DFT results

PET-OMat-S (machine-learned potential) gives Ga$_\text{Cd}$ in spinel cadmium aluminum oxide (site fraction 1/8) a ΔE$_{sub}$ of -1.15 eV.

PET-OMat-S (machine-learned potential) gives Pb$_\text{Tl}$ in thallous hexafluorophosphate (TlPF$_{6}$) (space group R$\bar{3}$m, No. 166) (site fraction 1/4) a ΔE$_{sub}$ of 1.56 eV.

DFT (PBEsol) predicts that a neutral Ge vacancy (site 4 of 5) in Ge5Si3 (space group P3m1) (32-atom cell) has a mean outward displacement of first-shell atoms from the defect site of -0.263 Å and a largest displacement of a host atom of 0.364 Å.

DFT (PBE) predicts that Ga$_\text{Hg}$ in HgCd$_{3}$S$_{2}$Se$_{2}$ (space group Pm, No. 6) (site fraction 1/4) (remark: doubtful) has a ΔE$_{sub}$ of -0.54 eV.

DFT (PBEsol) gives a neutral Hf vacancy (site 2 of 2) in Hf3ZrO8 (space group Pmm2) (24-atom cell) a mean outward displacement of first-shell atoms from the defect site of 0.136 Å and a largest displacement of a host atom of 0.177 Å.

PBE+rVV10L predicts that Sc$_\text{In}^{0}$ in InScN$_{2}$ (space group R$\bar{3}$m, No. 166) (28-atom host supercell) has a theoretical largest energy gap near the Fermi level of 1.726 eV and a theoretical HOMO-LUMO gap of 1.726 eV.

DFT (PBEsol) gives the monoclinic AlGaO$_{3}$ (100) surface (space group C2/m, No. 12) (film 17.5 angstroms in thickness) a surface energy of 0.78 J m⁻².

DFT (PBEsol) predicts that SnS2 (space group Fd-3m) has a formation energy per atom of -0.44 eV atom⁻¹. In the lab, SnS2 (hexagonal, P-3m1) shows a formation enthalpy of -153.6 kJ/mol (298.15 K).

DFT (r2SCAN) predicts that Va$_\text{In}^{0}$ in InZr$_{2}$C MAX phase (32-atom host supercell) has a density of states N(E) averaged over approximately E$_{F}$ ± 0.4 eV of 0.365 states/eV per atom.

DFT (PBE) predicts that AlMg (space group Pmma, No. 51) has a volume per atom of 19.3 Å^3/atom.

PBE+D3(BJ) predicts that Br$_\text{S}$ (site 4 of 4) in VMoS$_{4}$ (space group P$\bar{3}$m1, No. 164) (4.17% Br-doped) has a density of states N(E) averaged over approximately E$_{F}$ ± 0.4 eV of 0.393 states/eV per atom, a spin polarization around the Fermi energy of -8.72 %, a total spin magnetic moment of the cell of 3.744 μ_B and a maximum atom-resolved spin moment of 0.625 μ_B.

DFT (PBE) gives a sheet of PtS2 (space group P-3m1) (2 layers) an ionization potential (IP) of 5.49 eV.

PBE+D3(BJ) predicts that Ga$_{3}$TlGe$_{4}$Te$_{4}$ (space group Cm, No. 8) has a formation energy per atom of -0.14 eV atom⁻¹.

PET-OMAD-S (machine-learned potential) predicts that AlBN$_{2}$ (space group P3m1, No. 156) has a volume per atom of 8.2 Å^3/atom.

PET-OMat-S (machine-learned potential) gives Ti$_{2}$CaSrO$_{6}$ (space group I$\bar{4}$2m, No. 121) a volume per atom of 11.9 Å^3/atom.

RPBE gives the L11 CuNi (11$\bar{2}$0) surface (film 4.9 angstroms in thickness) (remark: doubtful) a spin polarization around the Fermi energy of -66.20 % and a maximum atom-resolved spin moment of 0.532 μ_B.

DFT (PBEsol) predicts that the NiCo$_{3}$ (110) surface (space group P4/mmm, No. 123) (film 3.4 angstroms in thickness) has a work function Φ of 4.82 eV.

DFT-LDA gives Ba4BiP (space group Cmcm) (remark: doubtful: it includes the strain energy of another functional's geometry) a formation energy per atom of -0.76 eV atom⁻¹.

LAK predicts that the Cs$_{2}$BrCl (11$\bar{2}$0) surface (space group R$\bar{3}$m, No. 166) (film 5.0 angstroms in thickness) has an E$_{vac}$ − E$_{CBM}$ of 1.04 eV.

DFT (PBE) predicts that Si$_{2}$SnGe (space group P$\bar{4}$m2, No. 115) has a Γ-point frequency of the computational cell's topmost phonon branch of 366.4 cm^-1 and an excess enthalpy over a mechanical mixture of F$\bar{4}$3m SiGe and F$\bar{4}$3m SiSn of 34.96 meV/atom.

DFT-LDA gives IrRu (space group P$\bar{6}$m2, No. 187) a density of states N(E) averaged over approximately E$_{F}$ ± 0.2 eV of 0.915 states/eV per atom and a Fermi velocity averaged over the Fermi surface of 5.311 10⁵ m/s.

DFT (PBEsol) predicts that the Nb$_{2}$Zr (010) surface (space group Fmmm, No. 69) (film 19.7 angstroms in thickness) (remark: doubtful: it includes the strain energy of another functional's geometry) has a surface energy of 1.92 J m⁻².

revPBE predicts that SiGeO$_{4}$ (space group C222$_{1}$, No. 20) has a hole eff. mass (directional harmonic avg.) of 2.598 mₑ.

DFT (PBEsol) gives In substituting for Ge in GeSi7 (space group R3) (1 in 4) a density of states N(E) averaged over approximately E$_{F}$ ± 0.4 eV of 0.160 states/eV per atom.

rVV10 gives a sheet of SnGeSe4 (space group C2/m) (2 layers) an E$_{vac}$ − E$_{CBM}$ of 5.74 eV.

MACE-MPA-0 (machine-learned potential) gives Al$_{8}$Cu$_{6}$IrRu (space group Cmmm, No. 65) a Hill-averaged shear modulus G$_{H}$ of 55.68 GPa, a Young's modulus (Voigt–Reuss–Hill average) of 148.1 GPa and a Hill-averaged Poisson ratio of 0.330.

AM05 gives the AlNi$_{2}$Y$_{2}$ (100) surface (space group Immm, No. 71) (film 6.2 angstroms in thickness) a work function Φ of 3.02 eV.

DFT-LDA gives Si$_\text{Ge}^{0}$ (next to 1 Pb and 3 Si) in PbSiGe$_{2}$ (space group P3m1, No. 156) (32-site supercell, all Δμ = 0 relative to the elemental phases) (remark: doubtful: it includes the strain energy of another functional's geometry) an E$_{f}$ of 0.20 eV.

DFT-LDA predicts that the wurtzite cadmium monosulfide (11$\bar{2}$0) surface (film 8.4 angstroms in thickness) has a surface energy of 0.52 J m⁻².

DFT (r2SCAN) gives the Al$_{2}$Ga$_{3}$P$_{4}$As (010) surface (space group Cm, No. 8) (film 5.8 angstroms in thickness) an ionization potential (IP) of 5.69 eV.

DFT (PBE) gives the Ta$_{2}$AsP (100) surface (space group Imm2, No. 44) (film 10.1 angstroms in thickness) a theoretical E$_{g}$ of 0.00 eV.

PET-OMAD-S (machine-learned potential) gives LiAgS (space group P42/mmc) a volume per atom of 17.3 Å^3/atom.